1. (111) face of bare platinum, ordered monolayer of the sulfonic acid C8H18O3S (R-SO3H → RSO3* + ½ H2, R = octyl), coverage 4.28 molecules nm⁻², 2 per surface cell: optB88-vdW on rev-vdW-DF2 geometries (remark: not checked against measurements; includes a rearrangement of the surface) reaction energy per molecule (from the uncoated surface and the gas, negative if favourable) -1.50 eV
2. freestanding (010)-oriented ZrO2 thin film 6 cation layers thick, cut from the ferroelectric orthorhombic Pca2_1 phase, polar axis c, bare 2×1 supercell (54 Å²), 1 La_Zr and 1 H_i in the second cation layer: r²SCAN+rVV10 (remark: not checked against measurements; the k-mesh can miss a band edge) ionisation energy (face near the dopants) 7.92 eV, ionisation energy (far face) 7.99 eV, electron affinity (face near the dopants) 3.94 eV, electron affinity (far face) 4.01 eV, theoretical band gap (counting any surface states) 3.98 eV
3. niobium trialuminide (I4/mmm), P bound to the Nb vacancy, vacancy creation plus P insertion beside 8 Al, PH3 dissociating to supply P and give off H2, removed Nb at the pure element's chemical potential: r²SCAN (remark: not checked against measurements) solution energy (without zero-point energy) 3.24 eV, solution energy (with zero-point energy) 3.05 eV
4. the reaction CH3CH(CH3)OH* → CH3CH(CH3)O* + H* on Ru(0001) precovered with 3.1 Me-amd per nm², 1.59 nm² cell, Me-amd: N,N'-dimethylacetamidinate: harmonic transition-state theory on rev-vdW-DF2 (remark: this method missed its lab check on clean surfaces' barriers; may be too fast, as any rise to the separated fragments isn't counted) log10 of the forward rate constant in s⁻¹ (200 °C) 5.6, log10 of the forward rate constant in s⁻¹ (300 °C) 6.6, log10 of the forward rate constant in s⁻¹ (400 °C) 7.3, log10 of the reaction probability per collision from the gas (300 °C, if the layer doesn't block it) -6.2
5. bare tetragonal SrTiO3(001), SrO-ended, ordered monolayer of the carboxylic acid C7H6O2 (R-COOH → RCOO* + H*, R = phenyl, H* on a surface anion), 2.2 molecules per nm², 2 per cell: optB88-vdW on rev-vdW-DF2 geometries (remark: not checked against measurements) reaction energy per molecule (from the uncoated surface and the gas, negative if favourable) -2.92 eV
6. amorphous In2O3, O atom (bonded to 3 In; 3.01 Å from the defect) at an O vacancy (charge +2; the missing O was bonded to 3 In; nearest metals In at 2.2 Å, In at 2.4 Å, In at 2.6 Å, In at 3.0 Å and In at 3.4 Å): HSE06 on r²SCAN geometries (remark: such values missed their lab check; a learned potential made the glass) quadrupole coupling C_Q of ¹⁷O 5.46 MHz
7. magnesium and tungsten co-doped tetragonal-phase ZrO2 (P42/nmc), at 6.25% and 6.25% of cation sites, respectively, fully relaxed, single Zr28Mg2W2O64 SQS: HSE (remark: the same calculation in r2SCAN+rVV10 missed its lab check; the tetragonal cell is distorted, and is tetragonal only on average) mean static permittivity (at fixed strain) 46.5, lowest principal static permittivity (at fixed strain) 19.5, middle principal static permittivity (at fixed strain) 48.8, highest principal static permittivity (at fixed strain) 71.3
8. a bilayer of α-In2Se3-type Al2Te3 (fourfold side down) in AbBcA CaAbC stacking, sites lettered from the bottom, anions in capitals: optB86b-vdW (remark: not checked against measurements; rough, as the gap is nearly or fully closed) electrostatic potential step (vacuum above minus below) -2097.1 mV, interlayer shear mode of rigid layers 11.3 cm-1, interlayer breathing mode of rigid layers 21.4 cm-1
9. amorphous InGaZnO4, O atom (bonded to 2 Ga and 1 Zn; 3.15 Å from the defect) at interstitial H (charge +1; as a hydroxyl; nearest metals Ga at 2.3 Å, In at 2.5 Å, Zn at 2.5 Å, In at 2.8 Å and In at 3.4 Å): r²SCAN (remark: such values missed their lab check; a learned potential made the glass; includes a lasting rearrangement of the glass) quadrupole coupling C_Q of ¹⁷O 5.99 MHz, field-gradient asymmetry η 0.60
10. vacant O site near the interface of the HfO2/SiO2 stack on the (110) face of Si, 1.5 Å into the amorphous HfO2 from interface 2, the first interface of SiO2 with HfO2, total charge +1, reaction: H in the O vacancy → the vacancy + H on a nearby anion: r²SCAN (remark: one path at one site in one model; only H's modes are counted; not checked against measurements) zero-point correction to the forward barrier (with hydrogen) -0.073 eV, zero-point correction to the forward barrier (with deuterium) -0.052 eV, zero-point correction to the reverse barrier (with hydrogen) -0.143 eV, zero-point correction to the reverse barrier (with deuterium) -0.101 eV, zero-point correction to the reaction energy (with hydrogen) 0.070 eV, zero-point correction to the reaction energy (with deuterium) 0.049 eV
11. single Cu adatom on the Al(111) surface alloy with 25 at.% W in the outermost layer: transition-state theory on r²SCAN+rVV10 (remark: not checked against measurements; the adatom is metastable, as it's lower once it enters or rearranges the surface; the added element's arrangement is assumed) rate per path of hopping in the easiest direction (25 °C) 640000 s⁻¹, rate per path of hopping in the easiest direction (100 °C) 1.3e+07 s⁻¹, rate per path of hopping in the easiest direction (250 °C) 3.9e+08 s⁻¹, rate per path of hopping in the easiest direction (400 °C) 2.6e+09 s⁻¹
12. wet-etch step in which HF in water breaks the Ge-Si bond of the SiGe cluster model Ge(SiH3)(OH)2-SiH3, no-adduct direct mechanism, +1 explicit H2O, 1 M etchant: ωB97M-V/SMD//B3LYP-D4 (remark: this method missed its lab check; ωB97M-V's barriers for Ge and SiGe are far above those from measured etch rates) Gibbs energy barrier at 25 °C (largest rise from the reactants or any minimum reached first) 192.2 kJ/mol, log10 of the Eyring rate per bond in s⁻¹ (25 °C, 1 mol/L of etchant) -20.9, log10 of the second-order Eyring rate constant per bond in L mol⁻¹ s⁻¹ (25 °C, dilute limit) -20.9
13. amorphous GeO2, one triplet O2 molecule, at one cell's bottleneck, in a ring of 7 Ge and 7 O atoms, centred 2.24 Å from the nearest atom of the undisturbed glass, closest contact O to O 2.53 Å: rev-vdW-DF2 on r²SCAN+rVV10 geometries (remark: not checked against measurements; a learned potential made the glass; the search can miss sites where the gas takes an electron or reacts) barrier to permeation (highest point of the easiest path through the glass, relative to the free gas) 0.54 eV, barrier to diffusion (highest point of the easiest path through the glass, relative to the lowest site) 0.76 eV
14. clean NiSi(010) surface (indexed in Pnma with b as the shortest axis), N atom (in C6H18N3Sn; bonded to 2 C and Sn, and to Si of the surface; N-C 1.49 Å, N-Sn 2.30 Å, N-surface Si 1.89 Å) of reacted Sn(NMe2)4 (split into C6H18N3Sn (on Ni and Si) and C2H6N (on Si)), adsorbate coverage of 0.44 per nm²: RPBE ΔSCF on r²SCAN+rVV10 geometries (remark: its lab check passed, but had no case like this; the thin slab distorts; the surface is metastable, as it has a lower form; other products may be lower) core-level N 1s binding energy (from the Fermi level, calibrated to one measured line) 399.42 eV
15. CH2CH2I adsorbed on Ir(111) precovered with 2.9 CH2CHCH2 per nm², 1.03 nm² cell: r²SCAN+rVV10//rev-vdW-DF2 (remark: the same calculation in rev-vdW-DF2 missed its lab check on clean surfaces; the layer rearranges into a higher form than its reference, and a lower one may exist) formation energy (against CH4(g), HI(g) and H2(g)) 0.95 eV, change in adsorption energy from the clean surface (positive if weaker) 0.62 eV
16. Y segregated at the Σ9 (114)[1-10] symmetric tilt grain boundary in bcc Mo, solute coverage of one atom per 0.84 nm²: r²SCAN (remark: not checked against measurements) free-surface segregation energy from a substitutional site in bulk Mo (negative if bound) (solute at its most stable site on either fracture surface) -3.36 eV
17. Ni2Al3 (P-3m1), interstitial F, most stable site, F next to 2 Al, host Ni displaced off the lattice sites: r²SCAN vibrational energy ħω of F in the fixed host (lowest of three modes) 13 meV, vibrational energy ħω of F in the fixed host (middle of three modes) 42 meV, vibrational energy ħω of F in the fixed host (highest of three modes) 57 meV
18. amorphous Ga-Zn oxide (Ga:Zn = 2:1), H atom (of a hydroxyl; nearest O at 0.986 and 1.74 Å; its O has Ga at 2.00 Å (which has 3 O), Zn at 2.07 Å (5 O), Zn at 2.23 Å (4 O)) at interstitial H (charge -1; as a hydroxyl; nearest metals Zn at 2.4 Å, Ga at 2.4 Å, Ga at 2.4 Å, Zn at 2.5 Å and Ga at 2.6 Å): HSE06 on r²SCAN geometries (remark: such values missed their lab check, which had only other elements; a learned potential made the glass; metals trap two of the electrons; includes a lasting rearrangement of the glass) quadrupole coupling C_Q of ²H 0.226 MHz, field-gradient asymmetry η 0.09
19. alpha-quartz SiO2 (P3221), vacancy of O next to interstitial H, net spin 1 μB at charge 0 and 0 μB at charge -1, in a metastable form at charge 0: r²SCAN (remark: one charge is never the lowest (negative U); such energies were too low in their lab check) vertical photoionization energy (electron release from charge -1) 4.35 eV, vertical emission energy if radiative (hole capture at charge -1) 2.26 eV
20. m-hafnia, Ta_Hf–La_Hf, charge +1, spin 1/2, about C1 symmetry, nucleus: La with 7 O at 2.29 to 2.42 Å, part of the defect, 2.35 Å from the atom with the most spin: HSE net spin on the atom (in its Voronoi cell) 0.023 electrons, net s spin on the atom (in its PAW sphere) 0.003 electrons, net p spin on the atom (in its PAW sphere) 0.015 electrons, net d spin on the atom (in its PAW sphere) 0.003 electrons, net f spin on the atom (in its PAW sphere) 0.003 electrons
21. amorphous indium zinc oxide with an atomic In:Zn ratio of 5:1, O atom (bonded to 3 In and 1 Zn; 3.33 Å from the defect) at an O vacancy (charge +2; the missing O was bonded to 4 In; nearest metals In at 2.0 Å, In at 2.5 Å, In at 2.9 Å, In at 3.0 Å and Zn at 3.2 Å): HSE06 on r²SCAN geometries (remark: such values missed their lab check; a learned potential made the glass; includes a lasting rearrangement of the glass; the sign means little, as η is near 1) quadrupole coupling C_Q of ¹⁷O -1.71 MHz
22. initially clean Cu(111) surface with Br at a coverage of 4.6 × 10¹⁴ cm⁻², recoil ejection of CuBr from the surface, CuBr kicked as a unit along the outward surface normal, shared ligands included, bound by 9 Cu-Cu and 2 Br-Cu bonds, Cu 2.02 Å below the topmost atom, 0.66 nm² supercell, T = 0 K, one 5.127 eV recoil trajectory: r²SCAN molecular dynamics greatest force pulling the CuBr back 1.80 eV/Å, rise of the CuBr at the greatest force 1.31 Å, angle of its flight from the normal (as the CuBr comes clear) 24 degrees, kinetic energy of its lateral motion (as the CuBr comes clear) 0.02 eV, kinetic energy of its rotation and vibration (as the CuBr comes clear) 0.42 eV, kinetic energy of the slab (as the CuBr comes clear) 0.21 eV
23. SiI3OCH3/HfSi(210) adsorption system (Si-terminated surface, crystal axes chosen so that b < c < a): r²SCAN+rVV10//rev-vdW-DF2 (remark: the same calculation in rev-vdW-DF2 missed its lab check; an adsorbate has partly split; some starts fell apart, so it may be short-lived) adsorption energy (negative if bound) -2.57 eV, formation energy (against CH4(g), H2O(g), SiH4(g), HI(g) and H2(g)) -4.36 eV
24. interstitial C near the interface of Al2O3 on 4H-SiC(0001), 0.5 Å into the amorphous Al2O3 from interface 2, the C face, (000-1), of 4H-SiC against Al2O3, bonded to 1 C + 3 Si at charge +2, bonded to 2 Al + 1 C + 1 Si at charge -4: r²SCAN (remark: one site in one model; includes a wider rearrangement of the stack; involves a charge that breaks a bond of the interface's own; the defect moves or rebonds away from this site; not converged with the cell's size; the same calculation in HSE06 missed its lab check) effective correlation energy U (charge -3) 0.40 eV